Formula  System  Method  Remark  ΔE$_{TS}$ (vs. separated reactants) [eV]  Barrier height measured from the adsorbed state [eV]
dehydrated amorphous SiO$_{2}$ with 1.4 free OH groups per nm² and strained, exposed Si atoms  reaction [C6H5N]H* + Hf(NMe2)4 → [C6H5N]Hf(NMe2)3* + HNMe2 (Hf(NMe2)4 = tetrakis(dimethylamido)hafnium) at a full inhibitor layer of aniline (bound by aniline → C6H6N* + H*; 1.4 per nm²), 1.45 nm² cell  optB88-vdW//r2SCAN+rVV10  not checked against measurements; a higher saddle may lie on the way; an unconfirmed saddle; one patch of a glass that a learned potential made; the slab has a lower form  -0.62  1.46